crystal & symmetry & functional & computed band gap [eV] \\
\hline
Ba2Au & I4/mmm & HSE & 0.0 \\